First-principles data

gas-phase dissociative ionization e⁻ + Ta(NtBu)(OH)3 → Ta(OH)3 + NtBu⁺ (rearranged) + 2 e⁻ by ωB97M-V//ωB97X-D3(BJ) (remark: not checked against measurements) -> thermochemical threshold energy at 0 K 11.75 eV
the gas-phase dissociative electron attachment e⁻ + CH2FCF3 → CF3CH2 + F⁻, parent molecule: 1,1,1,2-tetrafluoroethane by ωB97M-V//ωB97X-D3(BJ) (remark: not checked against measurements) -> thermochemical threshold energy at 0 K 1.39 eV
the gas-phase dissociative electron attachment e⁻ + Pt(CO)3(PH3) → Pt(CO)3⁻ + PH3 by r2SCAN-D4//ωB97X-D3(BJ) (remark: not checked against measurements) -> thermochemical threshold energy at 0 K -0.88 eV
gas-phase negative ion formation via e⁻ + SiHI₂ → SiI₂ + H⁻ by ωB97M-V//ωB97X-D3(BJ) (remark: not checked against measurements) -> thermochemical threshold energy at 0 K 1.24 eV
gas-phase negative ion formation via e⁻ + MgBr₂ → MgBr + Br⁻ by r2SCAN-D4//ωB97X-D3(BJ) (remark: not checked against measurements) -> thermochemical threshold energy at 0 K 0.75 eV
the gas-phase dissociative ionization e⁻ + WO2Me2 → W(O)Me2 + O⁺ + 2 e⁻ by CCSD(T)//ωB97X-D3(BJ) (remark: not checked against measurements; a large triples correction; a ground state's spin is unsure) -> thermochemical threshold energy at 0 K 21.25 eV
the gas-phase ion-pair formation e⁻ + HfMeF → HfMe⁺ + F⁻ + e⁻ by r2SCAN-D4//ωB97X-D3(BJ) (remark: not checked against measurements; the spin-orbit correction may lower a closed shell slightly too much) -> thermochemical threshold energy at 0 K 9.96 eV
the gas-phase dissociative ionization e⁻ + TiCl3(NC4H8) → TiCl2(NC4H8) + Cl⁺ + 2 e⁻, ligand: pyrrolidino by r2SCAN-D4//ωB97X-D3(BJ) (remark: not checked against measurements) -> thermochemical threshold energy at 0 K 17.46 eV